aqueous Si(OH)3-C≡CH, reactant state, dash marks the bond to be attacked by ωB97M-V/SMD//B3LYP-D4 -> Wiberg bond order between the central Si and the leaving C 0.73, IAO net charge q(Si) of the central atom 1.88 e, net atomic charge of the leaving C from IAO population analysis -0.52 e, HOMO energy -10.763 eV, LUMO energy (may be a diffuse state) 0.729 eV
first transition state in the aqueous cleavage of the Si-C bond of Si(OSiH3)3-CH3 (a cluster model of a low-k organosilicate) by water, 3 further explicit waters, in pure water, associative path; at this point: Si-O forms and 2 H transfers by ωB97M-V/SMD//B3LYP-D4 -> Wiberg bond order between the central Si and the leaving C 0.77, IAO net charge q(Si) of the central atom 1.74 e, net atomic charge of the leaving C from IAO population analysis -0.90 e, Wiberg bond index of the forming Si–O bond 0.50
intermediate in the aqueous cleavage of the Si-C bond of Si(OH)3-CH2SiH3 (a cluster model of SiC or SiCO) by water (helped by NH3), 3 further explicit waters, etchant at 1 mol/L, associative path; at this point: adduct by ωB97M-V/SMD//B3LYP-D4 -> Wiberg bond order between the central Si and the leaving C 0.73, IAO net charge q(Si) of the central atom 1.76 e, net atomic charge of the leaving C from IAO population analysis -1.11 e
second transition state in the aqueous cleavage of the Si-C bond of SiF3-CH2SiH3 (a cluster model of SiC or SiCO) by HF, 3 further explicit waters, etchant at 1 mol/L, associative path; at this point: Si-O forms, Si-C breaks and 2 H transfers by ωB97M-V/SMD//B3LYP-D4 -> Wiberg bond order between the central Si and the leaving C 0.50, IAO net charge q(Si) of the central atom 2.03 e, net atomic charge of the leaving C from IAO population analysis -1.10 e